DFT results

With PBEsol on r2SCAN geometries, we obtain for a Sb atom occupying a N lattice site (SbN) in TiN (titanium nitride) [Fm-3m] (rich limits set by the pure elements or spontaneous vacancies, ignoring other compounds) (remark: not checked against measurements) a solution energy of Sb under Ti-rich conditions, relative to bulk Sb of 8.12 eV and a solution energy of Sb under N-rich conditions, relative to bulk Sb of 10.66 eV.
With r2SCAN+rVV10//rev-vdW-DF2, we obtain for the reaction Ru(acac)* → Ru* + acac* on Al/Ru-terminated RuAl(110) (acac: acetylacetonate) (remark: this method puts whole depositions too far uphill; the slab's lower magnetic state isn't used) a reaction energy at infinite separation of the adsorbed species of -0.04 eV.
Calculations on the nearest metal to an H on metal at an O vacancy holding one H (charge +1) in amorphous In-Zn-O with In:Zn = 1:1 with LAK on r2SCAN geometries (remark: such values missed their lab check; a learned potential made the glass; some sites aren't minima in HSE06; some sites include a lasting rearrangement of the glass) yield an arithmetic mean of the unsigned ⁶⁷Zn quadrupole couplings C_Q (eQV_zz/h) at 14 such zinc sites of 20.0 MHz, a smallest absolute ⁶⁷Zn NQCC (C_Q) of 14 sites with Zn in that position of 10.6 MHz, a greatest magnitude of C_Q = e²qQ/h for ⁶⁷Zn among 14 sites where the species is Zn of 31.9 MHz and a standard deviation (1σ) of the magnitude of the ⁶⁷Zn quadrupolar coupling constant C_Q over 14 Zn sites of 7.1 MHz.
Calculations on the band of the O-H stretch of hydrogen-bonded OH bonded to Si (one mode per cell) at the reacting site after the step Zn-O-H* + Hf(NMe2)4 → Zn-O-Hf(NMe2)3* + HNMe2 (earlier: ZnMe2 binds at O-H and loses Me as CH4, then H2O replaces the grafted group's Me with OH, releasing CH4) on SiO2(101) (α-cristobalite, 4.9 single silanols/nm²) (1.6 nm² cell) with rev-vdW-DF2 (remark: such values missed their lab check in r2SCAN+rVV10; the product may have lower forms) yield a vibrational frequency in the harmonic approximation of 2723 cm⁻¹.
With r2SCAN+rVV10//rev-vdW-DF2, we obtain for the surface step Si3H8* → SiH3SiH2* + SiH3* on Si-terminated tetragonal MoSi2(112) with a preadsorbed Br coverage of 6.5 nm⁻² (1.24 nm² cell) (remark: the same calculation in rev-vdW-DF2 missed its lab check on clean surfaces' barriers; the surface itself rearranges; the layer rearranges into a higher form than its reference, and a lower one may exist; the layer has a lower arrangement that the search missed; the barrier may be too high, as the path starts above the reactants' lowest state) a reverse activation energy relative to the separately adsorbed products of 1.80 eV.
Calculations on an O atom (neighbours Ga at 1.85 Å (which has 4 O), Zn at 1.93 Å (5 O), Zn at 1.93 Å (4 O)) in a-InGaZnO (In:Ga:Zn = 1:1:4) (defect-free, quenched sample 5, 1 eV broadening, energy scale calibrated to ZnO's measured peak) with r2SCAN with a full core hole (remark: not checked against measurements; a learned potential made the glass) yield an O K-edge XAS peak cross-section (1st of 4 peaks) of 1.10 Mb, an O K-edge absorption cross section at the 2nd of 4 peaks of 0.95 Mb, an O K-edge absorption cross section at the 3rd of 4 peaks of 0.52 Mb and an O K-edge absorption cross section at the 4th of 4 peaks of 0.38 Mb.
With DFT (PBEsol), we obtain for the band of the Ga-O stretch of O bonded to Ga and Si (mixed with the antisymmetric Si-Cl stretch of Cl bonded to Si; one mode per cell) at the reacting site before the step O-H* + O-Si(SiCl3)Cl2* → (O)2Si(SiCl3)Cl* + HCl (earlier: Si2Cl6 binds at O-H and loses Cl as HCl; SiCl3 = trichlorosilyl) on a-InGaZnO4 with 6.9 surface OH sites per nm² (1.2 nm² cell) (remark: one small patch, and a learned potential made the glass) an avg. bond length (stretching bonds) of 1.809 Å.
With LAK on r2SCAN geometries, we obtain for the nearest metal to an H on metal at an O vacancy holding one H (charge +1) in amorphous In-Zn-O with In:Zn = 5:1 (remark: such values missed their lab check; a learned potential made the glass; some sites include a lasting rearrangement of the glass) an arithmetic mean of the unsigned ⁶⁷Zn quadrupole couplings C_Q (eQV_zz/h) at 7 such zinc sites of 16.4 MHz, a smallest absolute ⁶⁷Zn NQCC (C_Q) of 7 sites with Zn in that position of 12.8 MHz, a greatest magnitude of C_Q = e²qQ/h for ⁶⁷Zn among 7 sites where the species is Zn of 21.0 MHz and a standard deviation (1σ) of the magnitude of the ⁶⁷Zn quadrupolar coupling constant C_Q over 7 Zn sites of 3.7 MHz.
With PBEsol on HSE06 geometries, we obtain for a Fe atom occupying a Ga lattice site next to a B atom occupying a Ga lattice site (FeGa–BGa) in GaN (gallium nitride) (charge -1, spin 2, about C1 symmetry, nucleus: Fe with 4 N at 2.04 to 2.08 Å, part of the defect and with the most spin) a spin density integrated over the atom's Voronoi cell of 3.422 electrons.
Calculations on Ge_1 on Cu(100) with transition-state theory on r2SCAN+rVV10 (remark: this method missed its lab check on barriers; the prefactor is assumed, and may be tenfold off) yield a rate constant kex(25 °C) per path for exchange with a surface atom of 0.23 s⁻¹, a rate constant kex(100 °C) per path for exchange with a surface atom of 110 s⁻¹, a rate constant kex(250 °C) per path for exchange with a surface atom of 110000 s⁻¹ and a rate constant kex(400 °C) per path for exchange with a surface atom of 5.4e+06 s⁻¹.
With r2SCAN on r2SCAN+rVV10 geometries, we obtain for a C atom (in C5H12AlO; bonded to 3 H and Al) of reacted AlMe2(OiPr) (split into C5H12AlO (on Ta) and H (on Ta)) on bare (110)-oriented tantalum surface (coverage 0.81 per nm²) (remark: other products may be lower; a charge-transfer final state, so the main line may lie higher) a Bader charge of C with the core hole (hole charge included) of -1.36 e and a ΔN_Bader of the adsorbate (core-hole state minus ground state, overestimates charge transfer) of 0.68.
With DFT (PBEsol), we obtain for Nb cluster with 4 atoms on Rh(111) (lowest heaped or upright form) a min. d(Nb–Nb), intracluster of 2.47 Å, a d_min(Rh_surf) of 2.47 Å, a net atomic charge summed over the cluster, Bader method of 2.16 e, a cluster-projected net spin moment, Hirshfeld scheme of 0.0 μ_B and a cluster adhesion energy referenced to the unrelaxed gas-phase cluster in its supported shape (positive means bound) of 14.15 eV.
Calculations on a vanadium atom occupying a Sn lattice site in rutile SnO2 (net spin 0 μB at charge +1 and 1 μB at charge 0) with DD-r2SCAN (remark: such values missed their lab check) yield a luminescence band width at 0 K for capture of an electron by the defect with charge +1 of 0.57 eV.
With HSE06 hybrid DFT, we obtain for a Ti atom occupying a Hf lattice site next to an In atom occupying a Hf lattice site (TiHf–InHf) in baddeleyite-type HfO2 (in its lowest form at each charge) (remark: not checked against measurements) a ΔEf (q = -1, EF = E_VBM) at a hydrostatic volume change ΔV/V0 = -1.5% of -14 meV, a ΔEf (q = -1, EF = E_VBM) at a hydrostatic volume change ΔV/V0 = +1.5% of 22 meV, an E_form(ε_biax = -2%) − E_form(ε_biax = 0), (001) plane, q = -1, EF = EV of -95 meV, an E_form(ε_biax = +2%) − E_form(ε_biax = 0), (001) plane, q = -1, EF = EV of 59 meV, a change in defect formation energy at -1% strain under uniaxial stress along [100], charge state -1, Fermi level at the VBM of 29 meV and a change in defect formation energy at +1% strain under uniaxial stress along [100], charge state -1, Fermi level at the VBM of -28 meV.
Calculations on Mg on Si's site next to Mg on Si's site in 4H-SiC [P63mc] (on the hexagonal site of Si and the quasi-cubic site of Si, net spin 5 μB at charge +1 and 4 μB at charge 0, in a metastable form at charge 0) with HISS (remark: the spin is unsure) yield a mass-weighted structural difference ΔQ = (Σ mi ΔR_i²)^½ between charge states +1 and 0 of 0.81 amu^½ Å and a largest shift in atomic position between the relaxed +1 and 0 charge states of 0.07 Å.
With r2SCAN on r2SCAN+rVV10 geometries, we obtain for a C atom (bonded to 3 H and C; one of 3 alike) of intact adsorbed AlEt3 on bare cubic TaN(100), distorted (coverage 0.65 per nm²) (remark: the thin slab distorts; the surface is metastable, as it has a lower form) a ground-state q_Bader(C) of 0.06 e, a Bader charge of C with the core hole (hole charge included) of -1.09 e, a ΔN_Bader of the adsorbate (core-hole state minus ground state, overestimates charge transfer) of 0.40 and a spread of initial-state C 1s binding-energy shifts over like sites (maximum minus minimum) of 0.36 eV.